Simulation summary

lithium-doped ZnO with a dopant concentration of 10^18.1 cm⁻³, annealed at 900 °C after growth at 1000 °C, an anion share of 0.9 and a hydrogen partial pressure of 10^0 bar by our DFT code (r²SCAN) (remark: hydrogen from H2 or its compound with the anion, whichever gives it the lower chemical potential; an upper limit) -> log10 of the compensating charge per cm³ 12
650 °C-grown Ge with 10^20.2/cm³ Ga doping by HSE (25% exact exchange in Si, 33% in Ge) defect energies with mass action (remark: an upper limit) -> log10 of the compensating charge per cm³ 12
zinc-doped GaAs with a dopant concentration of 10^19.3 cm⁻³, annealed at 400 °C after growth at 600 °C, an anion share of 0.2 and a hydrogen partial pressure of 10^−1 bar by our DFT code (r²SCAN) (remark: an upper limit) -> log10 of the compensating charge per cm³ 12
4H-SiC, doped with 10^15.4 cm⁻³ B, grown at 1200 °C with anion share 1 by our DFT code (r²SCAN) (remark: an upper limit) -> log10 of the compensating charge per cm³ 12
CuAlO2–CuGaO2 alloy (50% CuGaO2) doped with Mg to 10^20.7 cm⁻³, grown at 700 °C, anion share 0.6, copper share 1 and a hydrogen partial pressure of 10^−2 bar, with a post-growth anneal at 600 °C by our DFT code (r²SCAN) (remark: hydrogen from H2 or its compound with the anion, whichever gives it the lower chemical potential; an upper limit) -> log10 of the compensating charge per cm³ 12
zinc-doped GaSb with a dopant concentration of 10^19.26 cm⁻³, annealed at 350 °C after growth at 415 °C, an anion share of 0.55 and a hydrogen partial pressure of 10^−4 bar by HSE (33% exact exchange) defect energies in mass action (remark: an upper limit) -> log10 of the compensating charge per cm³ 12
WSe2, doped with 10^18.9 cm⁻³ As, grown at 1025 °C with anion share 0.25 by HSE06 defect energies with mass action (remark: an upper limit) -> log10 of the compensating charge per cm³ 12
GeSi alloy (Si fraction: 50%, dopant: Ga, doping level: 10^19.5/cm³, growth temperature: 850 °C) by HSE (25% exact exchange in Si, 33% in Ge) defect energies with mass action (remark: an upper limit) -> log10 of the compensating charge per cm³ 12
sodium-doped SnS with a dopant concentration of 10^18 cm⁻³, annealed at 250 °C after growth at 300 °C, an anion share of 1 and a hydrogen partial pressure of 10^−2 bar by VASP (PBEsol with hybrid band edges) (remark: hydrogen from H2 or its compound with the anion, whichever gives it the lower chemical potential; an upper limit) -> log10 of the compensating charge per cm³ 12
as-grown cubic BN with 10^18.8 cm⁻³ Be doping (growth conditions: 1700 °C, anion share 1) by VASP (PBEsol with hybrid band edges) -> log10 of the compensating charge per cm³ 14.37, supersaturation 0.207 eV
zinc-doped GaSe with a dopant concentration of 10^16.2 cm⁻³, grown at 600 °C and anion share 1 by our DFT code (r²SCAN) (remark: an upper limit) -> log10 of the compensating charge per cm³ 12
beryllium-doped BAs with a dopant concentration of 10^19 cm⁻³, grown at 880 °C and anion share 1 by VASP (PBEsol with hybrid band edges) (remark: an upper limit) -> log10 of the compensating charge per cm³ 12